Calculated properties

formula  symmetry  system  method  remark  result
rutile GeO2  P42/mnm  W replacing Ge, net spin 0 μB at charge +2 and 1 μB at charge +1  HSE06 hybrid DFT  such values missed their lab check  Franck–Condon shift d_FC in charge state +2, from the geometry of charge state +1 0.86 eV; S (q = +2, from the q = +1 geometry) 13; effective phonon energy ħΩ in charge state +2, along the +2/+1 configuration coordinate 57 meV; Franck–Condon shift d_FC in charge state +1, from the geometry of charge state +2 0.88 eV; S (q = +1, from the q = +2 geometry) 13; effective phonon energy ħΩ in charge state +1, along the +2/+1 configuration coordinate 57 meV
homogeneous gas reaction in which BHBr2 and SiH4 swap ligands to yield BH2Br and SiH3Br  -  -  r2SCAN-D4//ωB97X-D3(BJ)  not checked against measurements  298 K activation enthalpy for the singlet channel measured from the separated-reactant asymptote 63.0 kJ mol⁻¹
graphene with an adsorbed Nb_6 cluster  -  lowest form found, unreacted with the surface  rev-vdW-DF2  the same calculation in r2SCAN+rVV10 missed its lab check  energy released per atom when isolated adatoms aggregate into the cluster (positive if exothermic) 3.29 eV; single-atom removal energy, referenced to an isolated adatom on the surface 4.27 eV; E/atom above the bulk metal 2.38 eV; energy required to break up into separate 4- and 2-atom clusters on the surface 5.47 eV; energy required to break up into separate 3- and 3-atom clusters on the surface 4.52 eV
zinc-blende GaAs  F-43m  Cr replacing Ga, charge 0, spin 3/2, about C3v symmetry, nucleus: As with 4 Ga at 2.45 to 2.46 Å, 6.18 Å from the atom with the most spin, mean of 6 alike  PBEsol on HSE06 geometries  rough, as it's sensitive to the k-mesh  arsenic-75 quadrupolar coupling constant C_Q -10.6 MHz
the transition state of the gas-phase protolysis SiHCl(CH3)2 + HCl → SiHCl2CH3 + CH4  -  singlet path  ωB97X-D3(BJ)  -  breaking silicon–carbon bond distance 2.11 Å; Mayer bond order of the breaking Si–C bond 0.62; breaking hydrogen–chlorine bond distance 1.76 Å; Mayer bond order of the breaking H–Cl bond 0.32; r(Si–Cl) for the bond being formed 2.56 Å; Si–Cl Mayer bond order (forming bond) 0.50
polar orthorhombic (Pca21) ZrO2  -  (011) film at +1% biaxial strain, uniform polarization reversal through the tetragonal structure  r2SCAN+rVV10  this method missed its lab check; real films switch at far lower fields  homogeneous-switching coercive field from the path's steepest slope, forward 10.5 MV/cm; intrinsic coercive field for backward switching, from the steepest slope of the energy path 10.5 MV/cm
amorphous In-Ga-Zn oxide (In:Ga:Zn = 3:1:1)  -  In atom (with a share of the trapped electrons; neighbours O at 2.21, 2.23, 2.29 and 2.42 Å; nearest metal In at 3.22 Å; 1.77 Å from the defect) at an O vacancy (charge 0; the missing O was bonded to 4 In; nearest metals In at 1.8 Å, In at 2.1 Å, In at 2.4 Å, In at 2.6 Å and In at 3.8 Å)  HSE06 ΔSCF on r2SCAN geometries  not checked against measurements; a learned potential made the glass  In 3d core-level binding energy shift relative to the In average in the defect-free film -0.17 eV
amorphous indium gallium zinc oxide with an atomic ratio of In:Ga:Zn = 4:2:3  -  O atom (bonded to 3 In; 2.43 Å from the defect) at an O vacancy with one H 2.8 Å away (charge -1; as H on metal; the missing O was bonded to 3 In; the metals nearest to the vacant site are In at 1.9 Å, In at 2.0 Å, In at 2.5 Å, In at 3.1 Å and In at 3.2 Å)  r2SCAN meta-GGA  such values missed their lab check; a learned potential made the glass; metals trap two of the electrons, and in HSE06 such forms are almost never as stable as charge +1  electric quadrupole coupling constant C_Q of the O-17 nucleus 5.96 MHz; EFG tensor asymmetry 0.78
monoclinic HfO2  -  complex formed by the N interstitial and Sn replacing Hf, in its lowest form at each charge  HSE06 hybrid DFT  not checked against measurements  (-/3-) charge transition level above the VBM 3.84 eV; shift per unit pressure of the (-1/-3) defect level measured from the valence band edge, E_T − E_V 9 meV/GPa; ∂(E_CBM − ε(-1/-3))/∂P -8 meV/GPa
8-formula-unit SrZrO3 perovskite supercell with 1 Mg substituted for Zr and 2 La for Sr  -  lowest arrangement found, stress-free, space group P1, pseudocubic axes a ≤ b ≤ c  PBEsol on r2SCAN+rVV10 geometries  not checked against measurements  ⟨Z*_aa⟩ of Zr 5.66 e; site-averaged b-axis Born effective charge of zirconium 5.71 e; site-averaged BEC of Zr along c 5.67 e; ⟨Z*_aa⟩ of Mg 2.43 e; site-averaged b-axis Born effective charge of magnesium 2.33 e; site-averaged BEC of Mg along c 2.42 e
(10-14)-oriented FeCl2 surface  -  top Fe atom (originally bonded to 5 Cl) carrying 2 I (the surface has 2 Cl fewer), 1.50 nm² cell  r2SCAN+rVV10  -  Bader charge of the Fe atom 1.15 e; total net charge on the ligands (Bader) -0.93 e; Fe atom outward displacement 0.02 Å; smallest bond length linking the iron atom to the surface 2.34 Å; remaining surface coordination of the Fe atom, ligands excluded 3
4H-SiC  -  complex formed by the H interstitial and Sc replacing Si, 4H polytype, charge -2, on the Si site with 4 C at 1.88 to 1.89 Å, atom: C with 3 Si at 1.80 to 1.83 Å and 1 Sc at 2.13 Å, 2.1 Å from the defect  HSE06 ΔSCF on r2SCAN geometries  such values missed their lab check  C 1s core-level shift relative to the same site in the perfect crystal -1.98 eV; C 1s BE shift referenced to the mean over C sites in the pristine host -2.00 eV
gas-phase oxidative addition RhCp(CO) + H2S → RhHCp(SH)(CO)  -  -  ωB97M-V//ωB97X-D3(BJ)  -  Eckart tunnelling factor κ at 100 °C for the highest TS 1; Eckart tunnelling factor κ at 200 °C for the highest TS 1; Eckart tunnelling factor κ at 300 °C for the highest TS 1; Eckart tunnelling factor κ at 400 °C for the highest TS 1
adsorbate-free Pt (111) facet  -  surface Pt atom (bonded to 9 Pt, and to Cl of the adsorbate; level with the adsorbate-free surface's top heavy atom; one of 4 alike) beside the adsorbed product of the step TaCl5 → TaCl4* + Cl*, coverage 0.94 per nm²  RPBE ΔSCF on r2SCAN+rVV10 geometries  its lab check passed, but had no case like this; the program warned about the relaxation's electronic state; the product may have lower forms  E_B(Pt 4f7/2) (E_F = 0, calibrated to one experimental line) 70.97 eV; binding energy offset of the platinum 4f7/2 photoemission peak from the substrate's own peak -0.09 eV
quartz (SiO2)  P3221  complex formed by P replacing Si and B replacing Si, net spin 1 μB at charge +1 and 0 μB at charge 0, in a metastable form at charge 0  HISS  -  generalised configuration coordinate offset ΔQ between the +1 and 0 charge states 2.19 amu^½ Å; maximum atomic displacement between charge states +1 and 0 0.24 Å
Si-I  -  complex formed by the Na interstitial and Pt at a substitutional site, charge 0, spin 1/2, about C1 symmetry, nucleus: Si with 4 Si at 2.35 to 2.50 Å and 1 Na at 2.74 Å, 3.89 Å from the atom with the most spin  PBEsol on HSE06 geometries  the ground state is unsure  spin-up minus spin-down electron count in the atom's Voronoi cell 0.030 electrons
H loss from adsorbed SiH4 to give SiH3* and H* on the Ni/Si termination of NiSi(111) after preadsorption of 6.9 Cl atoms nm⁻²  -  1.16 nm² cell  r2SCAN+rVV10//rev-vdW-DF2  the same calculation in rev-vdW-DF2 missed its lab check on clean surfaces' barriers; it binds differently on the clean surface; the clean surface's value is doubtful  change in transition-state energy from the clean surface, with both energies relative to the gas 0.15 eV
RuCp2 adsorbed on fluorinated α-Al2O3(1-102), with 8.2 terminal F and 8.2 bridging F per nm²  -  coverage 0.82 per nm², intact  ωB97M-V//r2SCAN+rVV10  not checked against measurements; the clean slab may have lower forms; the surface is metastable, as it has a lower form; a bond of the surface opens  adsorption energy E_ads (negative = exothermic) -2.39 eV
gaseous Mo(SiMe3)F5  -  name: pentafluoro(trimethylsilyl)molybdenum  G0W0@ωB97X-D3(BJ)//ωB97X-D3(BJ)  not checked against measurements  electron binding energy of occupied level 1, numbered downward from the highest with degenerate levels taken together 9.8 eV; electron binding energy of occupied level 2, numbered downward from the highest with degenerate levels taken together 11.9 eV; electron binding energy of occupied level 3, numbered downward from the highest with degenerate levels taken together 13.7 eV; electron binding energy of occupied level 4, numbered downward from the highest with degenerate levels taken together 14.0 eV; electron binding energy of occupied level 5, numbered downward from the highest with degenerate levels taken together 14.3 eV; electron binding energy of occupied level 6, numbered downward from the highest with degenerate levels taken together 14.6 eV
single hafnium adatom on a bare TaC(100) surface  -  -  transition-state theory on RPBE with r2SCAN+rVV10's prefactor  the same calculation in r2SCAN+rVV10 missed its lab check on barriers  adatom hop rate per path along the easy diffusion direction at 25 °C 2.2e+10 s⁻¹
a bilayer of GaSe-type GaInSe2 (Se-Ga-In-Se from the bottom) on SnSe2 in AbC BccB stacking  -  sites lettered from the bottom, anions in capitals, strained to a common lattice  rev-vdW-DF2  not checked against measurements; sensitive to the choice of valence shells  energy relative to AbC AbbA stacking 10.38 meV per unit cell; spacing of the atomic planes bounding the van der Waals gap 3.092 Å
distorted cubic TaN(100) without adsorbates  -  Cl atom (bonded to Mo) of intact adsorbed MoOCl4, coverage 0.65 per nm²  PBEsol ΔSCF on r2SCAN+rVV10 geometries  its lab check passed, but had no case like this; the thin slab distorts; the surface is metastable, as it has a lower form; partly dissociated, with a bond stretched by over 18%; the slab is probably too thin, so it may be 0.4 eV off; at best metastable, as a reacted form is lower  E_B(Cl 2p3/2) (E_F = 0, calibrated to one experimental line) 197.24 eV
the transition state of the gas-phase ligand exchange Ir(acac)(CO)2 + AlH(CH3)2 → IrH(CO)2 + Al(acac)(CH3)2  -  singlet path, step 1 of 2; acac: acetylacetonate  ωB97X-D3(BJ)  -  magnitude of the imaginary vibrational frequency 60 cm^-1; Hirshfeld charge of the first reactant fragment 0.13 e
reaction Hf(cyclo[CCHCHCHCH])(CH3)2(Cp)* → Hf(CH3)2(Cp)* + cyclo[CCHCHCHCH]* on Hf/N-terminated HfN(100)  -  -  harmonic transition-state theory on optB88-vdW//rev-vdW-DF2  the same calculation in rev-vdW-DF2 missed its lab check on barriers; a much lower path may exist  200 °C forward rate constant, log10(k/s⁻¹) -12.3; 300 °C forward rate constant, log10(k/s⁻¹) -7.9; 400 °C forward rate constant, log10(k/s⁻¹) -4.8; log₁₀(k_−1/s⁻¹), reverse step, per site with θ = 1 for each reacting adsorbate, T = 300 °C -6.6